{"formula": "lone Ni atom adsorbed on Cl-covered Si(100)-2×1 (two Cl per dimer, one on each Si atom)", "xc": "transition-state theory on r2SCAN+rVV10", "remark": "this method missed its lab check on barriers; it lies within the top layers, so is no ordinary adatom", "site-to-site jump frequency per path along the second-easiest direction at 25 °C [s⁻¹]": 5.6e-11, "site-to-site jump frequency per path along the second-easiest direction at 100 °C [s⁻¹]": 2.4e-06, "site-to-site jump frequency per path along the second-easiest direction at 250 °C [s⁻¹]": 0.45, "site-to-site jump frequency per path along the second-easiest direction at 400 °C [s⁻¹]": 380}
{"formula": "gas-phase DEA reaction SiOClBr + e⁻ → SiOBr⁻ + Cl", "xc": "PBE0-D3(BJ)//ωB97X-D3(BJ)", "remark": "not checked against measurements", "thermodynamic threshold energy at 0 K [eV]": 1.07}
{"formula": "amorphous TiO2 surface with an OH density of 4.1 nm⁻²", "case": "reaction O-[C6H11]* + Hf(NMe2)4 → O-Hf(NMe2)3* + [C6H11]NMe2 (Hf(NMe2)4 = tetrakis(dimethylamido)hafnium) at a full inhibitor layer of 3-hexyne (bound by hexyne + H* → C6H11*; 2.7 per nm²), surface cell area 1.46 nm², p = 10 Pa", "xc": "transition-state theory on rev-vdW-DF2//r2SCAN+rVV10", "remark": "not checked against measurements; one patch of a glass that a learned potential made; with estimated vibrations", "log10 of the net rate per site in s⁻¹ at 150 °C, ignoring competing reactions": -12.8, "log10 of the net rate per site in s⁻¹ at 250 °C, ignoring competing reactions": -11.6, "log10 of the net rate per site in s⁻¹ at 350 °C, ignoring competing reactions": -10.8}
{"formula": "gaseous CH2SiMe3", "case": "name: trimethylsilylmethyl radical", "xc": "B2GP-PLYP-D3(BJ)//ωB97X-D3(BJ)", "adiabatic electron affinity [eV]": 0.79}
{"formula": "L12 Al3Sc", "sg": "Pm-3m", "case": "Co on Sc's site", "xc": "RPBE", "remark": "not checked against measurements", "V_rel [Å³]": -6.3, "site-projected magnetic moment at the solute, μ_solute [μ_B]": 0.0, "total magnetization change on defect formation [μ_B]": 0.0, "minimum dE_f/dε over defect orientations for biaxial tensile strain in the (001) plane [meV/%]": 23, "(dE_f/dε_∥)_max over orientations, (001) biaxial strain, tension positive [meV/%]": 106, "rate of change of the formation energy with uniaxial-stress tensile strain along [100], lowest value over orientations [meV/%]": -25}
{"formula": "amorphous InGaZnO4 of low density (5.53 g/cm³)", "case": "O atom (neighbours Ga at 1.90 Å (which has 4 O), Ga at 1.94 Å (5 O), Zn at 2.12 Å (5 O), In at 2.17 Å (6 O)), defect-free, quenched sample 5", "xc": "DFT (r2SCAN)", "remark": "not checked against measurements; a learned potential made the glass", "ΔEB(O 1s, initial state) with respect to the pristine-film O average [eV]": 0.15}
{"formula": "an isolated pair of neutral Cr and Lu atoms", "case": "lowest electronic state found, relative to the separate atoms", "xc": "scalar-relativistic CCSD(T)", "remark": "not checked against measurements", "energy relative to the separated atoms at R = 0.35 Å [eV]": 6281.7, "energy relative to the separated atoms at R = 0.4 Å [eV]": 4255.3, "energy relative to the separated atoms at R = 0.45 Å [eV]": 2944.1, "energy relative to the separated atoms at R = 0.5 Å [eV]": 2091.0, "energy relative to the separated atoms at R = 0.6 Å [eV]": 1124.4, "energy relative to the separated atoms at R = 0.7 Å [eV]": 628.4}
{"formula": "elementary step N2H4* → NH2NH* + H* on Cl-covered Rh(111) with 4.0 preadsorbed Cl atoms per nm²", "case": "in-plane cell area 1.01 nm²", "xc": "optB88-vdW//rev-vdW-DF2", "remark": "the same calculation in rev-vdW-DF2 missed its lab check on clean surfaces' barriers; any barrier to entering the layer is left out", "transition-state energy relative to the gas-phase reactant [eV]": -0.54}
{"formula": "CF3CHCHCF2⁺ + F + 2e⁻ channel in electron ionization of gas-phase CF3CH=CHCF3", "case": "parent molecule: (E)-1,1,1,4,4,4-hexafluoro-2-butene", "xc": "CCSD(T)//ωB97X-D3(BJ)", "thermodynamic threshold energy at 0 K [eV]": 13.14}
{"formula": "trigonal Cu2Al3", "sg": "P-3m1", "case": "Cu-on-Al antisite (Cu_Al), 2-fold Wyckoff position with site symmetry 3m.", "xc": "RPBE + dilute-defect thermodynamics", "remark": "not checked against measurements", "E_f^eff (300 °C, stoichiometric) [eV]": 0.16, "apparent activation energy of defect formation at 300 °C for a 0.2 at.% Al excess [eV]": 0.18, "apparent activation energy of defect formation at 300 °C for a 0.2 at.% Cu excess [eV]": 0.15}
{"formula": "SiO2 (amorphous, dried, strained and exposed Si, free OH: 1.4/nm²)", "case": "C atom (in C4H10Ga; bonded to 3 H and C; one of 2 alike) of reacted GaEt3 (split into C4H10Ga (on O) and C2H5 (on Si)), areal coverage of 0.69 per square nanometer", "xc": "r2SCAN on r2SCAN+rVV10 geometries", "remark": "one small patch, and a learned potential made the glass; the surface is metastable, as it has a lower form; other products may be lower", "ground-state q_Bader(C) [e]": 0.03, "Bader charge of C with the core hole (hole charge included) [e]": -1.11, "number of electrons gained by the adsorbate on core-hole formation from Bader analysis, which overestimates the charge transfer": 0.09, "initial-state ΔBE(C 1s) range across like atoms (max − min) [eV]": 0.16}
{"formula": "the gas-phase dissociation Pd(OAc) → Pd + OAc", "xc": "r2SCAN-D4//ωB97X-D3(BJ)", "remark": "not checked against measurements", "D_0 [eV]": 3.01}
{"formula": "amorphous In-Ga-O with In:Ga = 1:5", "case": "O atom (bonded to 1 In and 2 Ga; 3.71 Å from the defect) at an O vacancy (charge 0; the missing O was bonded to 1 In and 3 Ga; nearest metals Ga at 1.3 Å, In at 2.2 Å, Ga at 2.4 Å, Ga at 3.0 Å and In at 3.5 Å)", "xc": "HSE06 on r2SCAN geometries", "remark": "such values missed their lab check; a learned potential made the glass", "nuclear quadrupole coupling constant C_Q of ¹⁷O [MHz]": 6.08}
{"formula": "amorphous In-Zn-O with In:Zn = 1:1", "case": "O atom (bonded to 2 In and 2 Zn; to 3 In and 1 Zn without the defect; 2.35 Å from the defect) at an O vacancy holding two H (charge +2; as one H on metal and a hydroxyl; the missing O was bonded to 2 In and 1 Zn; nearest metals Zn at 1.9 Å, In at 2.0 Å, In at 2.3 Å, In at 3.2 Å and In at 3.4 Å)", "xc": "HSE06 on r2SCAN geometries", "remark": "such values missed their lab check; a learned potential made the glass", "nuclear quadrupole coupling constant C_Q of ¹⁷O [MHz]": 3.37}
{"formula": "C2H5 on IrAl(110) with mixed Al/Ir termination", "case": "in-plane cell area 1.02 nm²", "xc": "RPBE//rev-vdW-DF2", "remark": "not checked against measurements; a forced packing, past saturation", "average formation energy per adsorbed species at 9.8 per square nanometre, relative to CH4 and H2 in the gas phase [eV]": 3.13}
{"formula": "gaseous NiBr(NH2)", "case": "name: amidobromonickel", "xc": "r2SCAN-D4//ωB97X-D3(BJ)", "remark": "not checked against measurements", "VEA [eV]": 1.88, "adiabatic electron affinity [eV]": 1.89, "negative-ion vertical detachment energy [eV]": 1.94}
{"formula": "amorphous Si2N2O", "case": "reaction Si-N + HF → Si-F + H-N of one molecule with one Si-N bond, at one 1.75 Å bond picked as typical, with the attacked Si bonded to 4 N, and the leaving N to 3 Si at angles of 109° and 121° to the bond", "xc": "r2SCAN+rVV10", "remark": "not checked against measurements; a learned potential made the glass", "insertion energy of the intact molecule from the gas phase to a site beside the bond in the empty glass [eV]": -0.45}
{"formula": "amorphous Al2O3 surface with an OH density of 7.2 nm⁻²", "case": "reaction O-[C3H9Si]* + MoCp2H2 → O-MoH(C5H5)2* + [C3H9Si]H (MoCp2H2 = bis(cyclopentadienyl)dihydridomolybdenum) at a full inhibitor layer of (dimethylamino)trimethylsilane (bound by SiMe3(NMe2) + H* → SiC3H9* + C2H7N; 2.7 per nm²), less one molecule per cell,, surface cell area 1.11 nm², p = 10 Pa", "xc": "transition-state theory on optB88-vdW//r2SCAN+rVV10", "remark": "not checked against measurements; from a constrained structure, not a true saddle; one patch of a glass that a learned potential made; the slab has a lower form; with estimated vibrations", "log10 of the net rate per site in s⁻¹ at 150 °C, ignoring competing reactions": -26.4, "log10 of the net rate per site in s⁻¹ at 250 °C, ignoring competing reactions": -21.5, "log10 of the net rate per site in s⁻¹ at 350 °C, ignoring competing reactions": -18.2}
{"formula": "Cu guest atoms at the symmetric (11-24)[1-100] tilt boundary of hcp Ru", "case": "substitutional solute on the Ru site, 3.1 atoms nm⁻²", "xc": "DFT (r2SCAN)", "shortest Cu-Ru contact [Å]": 2.71, "QTAIM (Bader) atomic charge of the Cu solute [e]": 0.07, "expansion normal to the boundary relative to the clean boundary [Å]": -0.02}
{"formula": "[VO2(C6H5O2)(OH)]− in water", "case": "tetrahedral, singlet, ligand bound by 1 phenolic O, protonated at phenolic O; ligand, in any protonation state: catecholate", "xc": "ωB97M-V/SMD//B3LYP-D4 with 12 explicit outer waters", "sum of IAO charges on the outer-shell water molecules [e]": -0.13}
{"formula": "Cl transfer to the surface (MoCl5* → MoCl4* + Cl*) on the Si-terminated (112) slab of tetragonal MoSi2 with a preadsorbed H layer of 7.3 atoms nm⁻²", "case": "in-plane cell area 1.24 nm²", "xc": "harmonic transition-state theory on rev-vdW-DF2", "remark": "this method missed its lab check on clean surfaces' barriers; the layer rearranges into a higher form than its reference, and a lower one may exist; it may split as it lands; the surface itself rearranges; may be too fast, as any rise to the separated fragments isn't counted", "log₁₀ of the forward rate constant kf (s⁻¹) at 200 °C": 7.1, "log₁₀ of the forward rate constant kf (s⁻¹) at 300 °C": 8.0, "log₁₀ of the forward rate constant kf (s⁻¹) at 400 °C": 8.6}
{"formula": "gas-phase abstraction MoH2Cp2 + CH3 → MoHCp2 + CH4", "xc": "ωB97M-V//ωB97X-D3(BJ)", "remark": "this method missed its lab check on activation energies", "doublet TS enthalpy relative to isolated reactants (T = 298 K) [kJ mol⁻¹]": 5.7}
{"formula": "amorphous HfO2 surface with an OH density of 6.7 nm⁻²", "case": "reaction Ru(tmm)(CO)3 → Ru(tmm)(CO)2* + CO (Ru(tmm)(CO)3 = tricarbonyl(trimethylenemethane)ruthenium) at a full inhibitor layer of acetylacetone (enol) (bound by Hacac + OH* → C5H7O2* + H2O; 3.3 per nm²), surface cell area 1.19 nm², p = 10 Pa", "xc": "transition-state theory on rev-vdW-DF2//r2SCAN+rVV10", "remark": "not checked against measurements; from a constrained structure, not a true saddle; one patch of a glass that a learned potential made; with estimated vibrations", "log10 of the surface reaction rate constant relative to the adsorbed state, k in s⁻¹, T = 250 °C": -26.9}
{"formula": "alpha-gallium nitride", "case": "substitutional Na impurity at the Ga site (Na_Ga), charge +1, spin 3/2, about C3v symmetry, nucleus: Ga with 4 N at 1.93 to 1.94 Å, 1.94 Å from the atom with the most spin, mean of 6 alike", "xc": "DD-PBE0 on HSE06 geometries", "e²qQ/h for ⁶⁹Ga [MHz]": 13.1, "spin density integrated over the atom's Voronoi cell [electrons]": -0.006}
{"formula": "gaseous SOF", "case": "name: fluorooxosulfur", "xc": "ωB97M-V without VV10//ωB97X-D3(BJ)", "remark": "not checked against measurements", "orientationally averaged static electronic polarizability [Å³]": 3.71}
{"formula": "AlN(10-10), with one NH2 on each top Al and one H on each top N", "case": "N atom (in H4HfN2; bonded to 2 H and Hf; accepting an H bond from N; one of 2 alike) of the adsorbed product of the step N-H* + N-Hf(NH2)3* → (N)2Hf(NH2)2* + NH3 (earlier: HfCl4 binds at N-H and loses Cl as HCl, then NH3 replaces the grafted group's Cl with NH2, releasing HCl (three times)), coverage 1.08 per nm²", "xc": "HSE06 ΔSCF on r2SCAN+rVV10 geometries", "remark": "its lab check passed, but had no case like this; the product may have lower forms", "binding energy Eb of the nitrogen 1s level with respect to the vacuum level of the surface without adsorbates (calibrated to one measured line) [eV]": 402.23, "N 1s BE shift from the substrate signal [eV]": 1.29}
{"formula": "gas-phase dissociative ionization e⁻ + PO(OMe)2 → P(OMe)2 + O⁺ + 2 e⁻", "xc": "B2GP-PLYP-D3(BJ)//ωB97X-D3(BJ)", "remark": "not checked against measurements", "thermodynamic threshold energy at 0 K [eV]": 18.99}
{"formula": "Sr,Mo-codoped polar orthorhombic ZrO2 (Pca2₁) with 3.12% Sr and 3.12% Mo on the cation sites", "case": "σ = 0, Zr30SrMoO64 SQS (one configuration), monodomain, direction 1 = longest axis, direction 3 = +P defined from the fluorite structure", "xc": "r2SCAN+rVV10", "remark": "not checked against measurements", "elastic constant C44 [GPa]": 82, "elastic constant C55 [GPa]": 80, "elastic constant C66 [GPa]": 116}
{"formula": "In diffusion in bulk fcc Cu", "xc": "RPBE", "remark": "the same calculation in r2SCAN missed its lab check", "activation energy for diffusion (including any defect formation energy) [eV]": 1.46}
{"formula": "orthorhombic LuZn3", "sg": "Pnma", "case": "after r2SCAN structural relaxation, unit cell with b < a < c", "xc": "r2SCAN with spin–orbit coupling + Boltzmann transport with a constant mean free path", "remark": "the same calculation in r2SCAN missed its lab check", "apparent Hall density at T = 295 K based on the magnitude of the average RH [×10²² cm⁻³]": 2.18, "Hall-effect mobility at 295 K per nm of carrier mean free path [cm2/V·s]": 1.73}
{"formula": "Pca21-phase ZrO2 doped with 6.25% Y and 6.25% Sc (cation-site basis) and containing 3.12% compensating O vacancies (O-site basis)", "case": "zero stress, single Zr28Y2Sc2O62 SQS, homogeneous polarization switching via Pbcm, O ions crossing the cation planes", "xc": "DFT-LDA", "remark": "not checked against measurements; a more distorted form of the stress-free polar phase is lower", "polarisation switching barrier [meV per formula unit]": 141.3, "energy offset of the reversed-polarization state from the starting state, without dopant migration [meV per formula unit]": -3.7, "ferroelectric polarization Ps along c, half of the total reversal 2P_s [μC/cm²]": 72.2}
{"formula": "amorphous 2:3:1 indium-gallium-zinc oxide", "case": "H atom (neighbours Ga at 1.78 Å (which has 4 O), In at 1.85 Å (5 O); nearest O at 2.54 and 2.60 Å) at an O vacancy holding two H (charge 0; as two H on metals; the missing O was bonded to 1 In and 2 Ga; nearest metals Ga at 1.8 Å, In at 2.1 Å, Ga at 2.5 Å, Zn at 3.3 Å and Ga at 3.4 Å)", "xc": "HSE06 on r2SCAN geometries", "remark": "such values missed their lab check, which had only other elements; a learned potential made the glass", "C_Q(²H) [MHz]": 0.064, "asymmetry parameter η of the electric field gradient tensor": 0.26}